wurtzite CoO(0001) with 5.7 bridging OH per nm² (a model of cobalt's native oxide), carrying the product of MoOF4 → MoOF3* + F*, reaction MoOF3* + H2 → MoHOF2* + HF, in-plane cell area 1.40 nm² by r2SCAN+rVV10 (remark: the precursor's own reaction is doubtful; the saddle covers only part of the step) → H–F separation at the saddle point for the bond that forms 1.92 Å, Mo–H separation at the saddle point for the bond that forms 2.30 Å, H-H separation in the transition state, bond broken in the reaction 0.76 Å, Co–F separation at the saddle point for the bond that breaks 1.93 Å, Mo–F separation at the saddle point for the bond that breaks 2.80 Å, minimum possible magnitude of the transition state's imaginary frequency 141 cm⁻¹